A free-standing 2D crystal of BiSbSe₃ was studied in HSE06@PBE (remark: doubtful), where its ionization energy equals 5.9 eV.

A free-standing 2D crystal of GeSc₂Te₄ (+1.6% uniaxial strain along the shortest lattice vector) was studied in WC, where its ionization energy equals 5.4 eV.

Within PBEsol+SOC, a free-standing 2D crystal of ordered Sn₀.₅Ge₀.₅Se (remark: doubtful) is found to have an ionization energy of 4.5 eV.

Within DFT-r2SCAN, a free-standing 2D crystal of MoSTe (remark: doubtful) is found to have an ionization energy of 4.5 eV.

A free-standing 2D crystal of AgP₂BiSe₆ (-1.5% in-plane biaxial strain) was studied in HSE06@PBE (remark: doubtful), where its ionization energy equals 6.3 eV.

A sheet of Sb4S3Te3 was studied in DFT-r2SCAN, where its ionization energy equals 5.0 eV.

A sheet of Sb2S3 (+2% uniaxial strain in its plane, at right angles to a shortest lattice vector) was studied in DFT-PBEsol, where its ionization energy equals 5.4 eV.

A free-standing 2D crystal of HfTe₂I₂ was studied in DFT (LDA), where its ionization energy equals 5.5 eV.

A free-standing 2D crystal of ZrAsBr was studied in PBE0@PBE (remark: doubtful), where its ionization energy equals 5.8 eV.

A sheet of GaSbSTe2 was studied in DFT-HSE06 (remark: doubtful), where its ionization energy equals 5.9 eV.

Within DFT-PBEsol, a sheet of InS (-1.5% uniaxial strain in its plane, at right angles to a shortest lattice vector) is found to have an ionization energy of 6.4 eV.

A sheet of VReSe4 (on the lattice of VReS4) was studied in DFT (LDA), where its ionization energy equals 5.2 eV.

Within DFT (LDA), a free-standing 2D crystal of ordered BiSbTe₁.₅Se₁.₅ (+1.6% in-plane biaxial strain) is found to have an ionization energy of 5.5 eV.

Within DFT-PBEsol, a sheet of Sb4Se3Te3 (+3% biaxial strain in its plane) (remark: doubtful) is found to have an ionization energy of 5.1 eV.

Within RPBE, a sheet of InGa5Te5Se (remark: doubtful) is found to have an ionization energy of 5.2 eV.

Within DFT (LDA), a free-standing 2D crystal of BiSbS₃ is found to have an ionization energy of 6.0 eV.

Within DFT (LDA), a sheet of Ge2PBr is found to have an ionization energy of 5.7 eV.

Within HSE06@PBE, a sheet of SnSb2Te4 is found to have an ionization energy of 5.0 eV.

A free-standing 2D crystal of MoSe₂ was studied in RPBE, where its ionization energy equals 5.2 eV.

A free-standing 2D crystal of CaHI (using the CaHBr cell parameters) was studied in PBE+SOC, where its ionization energy equals 5.9 eV.

A free-standing 2D crystal of Bi₂Te₂S (+2.4% uniaxial strain along the shortest lattice vector) was studied in DFT-HSE06, where its ionization energy equals 6.0 eV.

Within DFT-PBE, a free-standing 2D crystal of ordered InSe₀.₅S₀.₅ is found to have an ionization energy of 5.6 eV.

Within DFT-r2SCAN, a free-standing 2D crystal of WO₂ is found to have an ionization energy of 6.5 eV.

Within BLYP, a free-standing 2D crystal of TiSSe (+1.2% in-plane biaxial strain) (remark: doubtful) is found to have an ionization energy of 5.2 eV.